TaN (P-6m2, No. 187), S bound to the N vacancy | r²SCAN+rVV10 on rescaled r²SCAN geometries (remark: not checked against measurements; the small cell strains the interstitial, raising its energy) | log10 of the vacancy-to-host-atom ratio at which half of the sulfur is trapped at 100 °C: -122.3 | log10 of the vacancy-to-host-atom ratio at which half of the sulfur is trapped at 400 °C: -67.6 | log10 of the vacancy-to-host-atom ratio at which half of the sulfur is trapped at 800 °C: -42.2